Calculated properties

r2SCAN+SOC gives the neutral Cu_Al defect in hexagonal La2Cu3Al (space group P63/mmc) (36-atom cell, from the pure elements) (remark: doubtful: it includes the strain energy of another functional's geometry) a defect formation energy of 1.01 eV.